First-principles data

revPBE0 run on ordered In0.25Ga0.5Al0.25P [I-4] (remark: doubtful: it includes the strain energy of another functional's geometry) finished: energy of mixing from In3AlP4 and Ga3AlP4 in the I-42m structure = 9.439 meV/atom
DFT (LDA) run on ordered In0.5Ga0.25Al0.25P [I-4] finished: energy of mixing from In3AlP4 and Ga3AlP4 in the I-42m structure = 1.572 meV/atom